{"compound": "triclinic PSe4Y", "space_group": "#2", "method": "optB86b-vdW", "sliding barrier ΔE_slide [meV/Å^2]": 8.00}
{"compound": "orthorhombic PtTaTe5", "space_group": "#63", "method": "r²SCAN+rVV10", "sliding barrier ΔE_slide [meV/Å^2]": 2.97, "sliding energy barrier (higher value if there are two interlayer gaps) [meV/Å^2]": 2.97}